DFT results

Formula, Space group, Case, Functional, Remark, Substitution energy [eV]
Ti8C5, R-3m, "zinc replacing titanium (Zn_{Ti}) (3-fold site), 1 out of 16", PBEsol, -, 2.12
Zn3Cd2Mg3Se8, Pm, "mercury replacing zinc (Hg_{Zn}) (site 2 of 3), 1 out of 6", PET-OMat-S (machine-learned potential), -, 0.96
AlGa3P4, I2_12_12_1, "germanium replacing aluminum (Ge_{Al}), 1 out of 4", optB88-vdW, doubtful: it includes the strain energy of another functional's geometry, 2.37
BiSc5Te4, C2/m, "sulfur replacing tellurium (S_{Te}) (site 1 of 2), 1 out of 12", LDA, doubtful: it includes the strain energy of another functional's geometry, -2.15
AgLaFr2Br6, Fm-3m, "chlorine replacing bromine (Cl_{Br}), 1 out of 18", r2SCAN, -, -0.34
GaIr3Y2, R-3m, "aluminum replacing gallium (Al_{Ga}), 1 out of 4", LDA, doubtful: it includes the strain energy of another functional's geometry, -0.54
Rb3NaW2O8, P-3m1, "Se substituting for O (2-fold site), 1 in 24", PBEsol, -, 2.94
MnS, Cmc2_1, "antimony replacing sulfur (Sb_{S}), 1 out of 16", optPBE-vdW, doubtful: it includes the strain energy of another functional's geometry, 3.50
Hf4CuP, P4/mcc, "Pd substituting for Cu, 1 in 4", SOGGA, doubtful: it includes the strain energy of another functional's geometry, -1.04
HfCo2Si2, I4/mmm, "lanthanum replacing hafnium (La_{Hf}), 1 out of 5", SevenNet-l3i5 (machine-learned potential), -, 0.63
B5P2As2Sb, Imm2, "C substituting for B (next to 2 As and 2 Sb), 1 in 25", PET-OMat-S (machine-learned potential), -, 1.75
4Hb-TaS2, -, "niobium replacing tantalum (Nb_{Ta}) (site 1 of 2), 1 out of 12", PBEsol, doubtful: it includes the strain energy of another functional's geometry, -0.05
Ta2Si, I4/mcm, "potassium replacing tantalum (K_{Ta}), 1 out of 16", r2SCAN, -, 6.04
Sc4AsSb3, Cmmm, "Se substituting for Sb (site 2 of 2), 1 in 12", r2SCAN, -, -1.71
Pb2OClI, C2/m, "sulfur replacing oxygen (S_{O}), 1 out of 6", PBEsol, -, 1.68
In5Al2Sb7, Cm, "Cd substituting for In (site 1 of 5), 1 in 15", PET-OMat-S (machine-learned potential), -, 0.38